Simulation summary

1. boron arsenide (F-43m), [11-2] shear on (111) at fixed hydrostatic p = 8 GPa, other σij relaxed, σ and ε taken with respect to the unsheared state at p: r2SCAN meta-GGA strain enthalpy at 1.4% shear strain 1.0 meV per atom, strain enthalpy at 3.5% shear strain 6.3 meV per atom, strain enthalpy at 7% shear strain 24.5 meV per atom, strain enthalpy at 10.5% shear strain 53.4 meV per atom, strain enthalpy at 14% shear strain 91.2 meV per atom, strain enthalpy at 17.5% shear strain 135.6 meV per atom
2. TaAl3 (I4/mmm), D022 structure, under a constant hydrostatic tension of 2 GPa, in tension along [001], other stresses relaxed, stress and strain counted from the hydrostatic state: r2SCAN meta-GGA enthalpy change ΔH at a tensile strain of 1% 1.3 meV per atom, enthalpy change ΔH at a tensile strain of 2.5% 8.1 meV per atom, enthalpy change ΔH at a tensile strain of 5% 31.2 meV per atom, enthalpy change ΔH at a tensile strain of 7.5% 67.4 meV per atom, enthalpy change ΔH at a tensile strain of 10% 114.6 meV per atom, enthalpy change ΔH at a tensile strain of 12.5% 170.9 meV per atom